Relaxed structures from a DFT study of the gas-phase ligand exchange NbH3Cp2 + AlCl3 → NbH3CpCl + AlCpCl2

They can include metastable forms and fragments. Learned potentials proposed many of the starting structures.

A free molecule (5 C, 1 Cl, 8 H and 1 Nb atoms, singlet), relaxed in ωB97X-D3(BJ):
15
pbc="F F F"
Nb -0.506 1.034 0.299
C 1.166 0.064 -1.01
H 1.715 0.707 -1.698
C 1.493 -0.171 0.354
H 2.336 0.263 0.894
C 0.507 -1.035 0.902
H 0.484 -1.418 1.92
C -0.434 -1.328 -0.124
H -1.306 -1.971 -0.026
C -0.023 -0.654 -1.308
H -0.521 -0.698 -2.275
Cl -0.267 3.301 0.631
H -0.955 0.546 1.889
H -2.042 0.319 0.545
H -1.646 1.041 -0.992

The reactants' complex (1 Al, 10 C, 3 Cl, 13 H and 1 Nb atoms, singlet), relaxed in ωB97X-D3(BJ):
28
pbc="F F F"
Nb 0.15 0.244 -0.351
C 0.092 1.332 1.792
H 0.501 0.883 2.695
C 0.813 2.15 0.873
H 1.861 2.428 0.96
C -0.101 2.591 -0.13
H 0.121 3.281 -0.942
C -1.36 1.995 0.144
H -2.269 2.133 -0.439
C -1.237 1.216 1.334
H -2.019 0.626 1.809
C 0.434 -1.554 -1.854
H 1.425 -1.857 -2.188
C -0.422 -0.606 -2.49
H -0.21 -0.065 -3.41
C -1.615 -0.524 -1.725
H -2.47 0.112 -1.947
C -1.515 -1.445 -0.639
H -2.26 -1.623 0.135
C -0.266 -2.093 -0.734
H 0.105 -2.874 -0.073
H 1.81 0.43 -0.833
H 1.438 -0.587 0.594
H 0.766 1.143 -1.654
Al 1.492 -1.584 1.938
Cl 2.73 -0.461 3.241
Cl 2.441 -3.304 1.142
Cl -0.435 -1.99 2.753

An intermediate (1 Al, 10 C, 3 Cl, 13 H and 1 Nb atoms, singlet), relaxed in ωB97X-D3(BJ):
28
pbc="F F F"
Nb 0.519 -0.574 -0.743
C 0.05 1.218 2.5
H -0.17 0.949 3.543
C 0.313 2.612 2.128
H 0.915 3.306 2.717
C -0.244 2.862 0.9
H -0.147 3.784 0.324
C -0.966 1.69 0.467
H -1.593 1.639 -0.423
C -0.814 0.699 1.425
H -1.364 -0.239 1.499
C -0.253 -1.562 -2.712
H 0.277 -1.475 -3.657
C -1.288 -0.696 -2.252
H -1.678 0.171 -2.779
C -1.75 -1.203 -1.01
H -2.531 -0.759 -0.394
C -1.013 -2.374 -0.702
H -1.119 -2.976 0.199
C -0.086 -2.604 -1.752
H 0.603 -3.442 -1.828
H 1.442 -0.267 -2.128
H 1.879 -1.549 -1.122
H 0.32 0.883 -1.645
Al 1.776 0.298 2.128
Cl 3.268 0.444 3.595
Cl 2.416 0.917 0.138
Cl 1.239 -1.752 1.583
